According to PBE, a (110) slab of LiPtAl2 (#225) has a work function of 3.82 eV.

At the r2SCAN level, a (001) slab of CaLaRh2Ge2 (#51) shows a work function of 2.28 eV.

At the r2SCAN+rVV10 level, a (101) slab of CsPt2Zn2 (#139) shows a work function of 3.82 eV.

At the r2SCAN level, a (101) slab of HfMoGe (#62) shows a work function of 3.83 eV.

At the r2SCAN level, a (11-20) slab of AcInSi (#187) shows a work function of 3.56 eV.

At the r2SCAN level, a (110) slab of Zr3Te (#82) shows a work function of 3.22 eV.

At the PBE level, a (110) slab of BaZn (#221) shows a work function of 2.52 eV.

According to r2SCAN+rVV10, a (100) slab of BaNiPb3 (#107) (no spin) has a work function of 3.54 eV.

At the r2SCAN+rVV10 level, a (111) slab of CrB-type YbSi (#63) shows a work function of 3.63 eV.

According to r2SCAN+rVV10, the (121) surface of La4Lu (I4/m) has a work function of 3.34 eV.

At the PBE level, a (111) slab of ZrZn2Al (#225) shows a work function of 4.22 eV.

According to PBE, the (100) surface of Y2MgGa2 (P4/mbm) has a work function of 3.64 eV.

According to PBE, a (211) slab of B2 MgHg has a work function of 3.84 eV.

According to PBE, a (201) slab of Rb3Cu8S6 (#12) has a work function of 3.53 eV.

At the r2SCAN+rVV10 level, a (010) slab of AuIn (#63) shows a work function of 4.13 eV.

At the PBE level, the (001) surface of NaNi2P2 (I4/mmm) (no spin) shows a work function of 2.51 eV.

At the r2SCAN+rVV10 level, a (10-12) slab of vanadium aluminium carbide MAX phase shows a work function of 3.83 eV.

According to r2SCAN, the (130) surface of ScAlGe (Cmcm) has a work function of 4.15 eV.

At the r2SCAN+rVV10 level, a (0001) slab of Rb3B2C6 (#166) (another cut) shows a work function of 1.91 eV.

According to r2SCAN, a (102) slab of AcNiGe2 (#59) (no spin) has a work function of 3.30 eV.

According to PBE, a (110) slab of Sr3Pb (#221) has a work function of 2.09 eV.

At the PBE level, a (211) slab of φ-AgIn2 (#140) shows a work function of 3.93 eV.

At the r2SCAN+rVV10 level, a (100) slab of thorium diarsenide (ThAs2) (#62) shows a work function of 4.23 eV.

At the r2SCAN level, a (0001) slab of BaCaCu3 (#166) shows a work function of 2.78 eV.